the aqueous cleavage of the Si-N bond of SiCl(OH)2-NHSiH3 (a cluster model of nitride with leftover Cl) by H3PO4 with H3O⁺, 3 further explicit waters, etchant at 1 mol/L, its parts already together, associative path by ωB97M-V/C-PCM//B3LYP-D4 (remark: this method missed its lab check) -> G(reactant complex) − G(separated reactants) at 25 °C 31.0 kJ/mol, free energy of the Si–O bond-forming transition state TS1 relative to the isolated reactants at 25 °C 32.3 kJ/mol, ΔG(separated reactants → intermediate adduct) at 25 °C 15.0 kJ/mol, G_rel(TS2) at 25 °C (Si–N bond rupture, isolated reactants = 0) 39.7 kJ/mol, Gibbs free energy change from the separated reactants to the product complex at 25 °C -36.2 kJ/mol
free-standing rutile (P42/mnm) SnO2(100) slab with 6 cation layers, 2×1 cell, with 3 HF taken up on each face per 30 Å² cell by r2SCAN+rVV10 (remark: not checked against measurements) -> E_surf (mean of both faces, relative to the crystal and free HF at 0 K) -0.76 J m⁻², excess energy over bulk rutile (space group P42/mnm) and isolated HF at 0 K -241.2 meV per cation, total-energy change on adsorption per HF added to the pristine slab (negative if stabilizing) -1.546 eV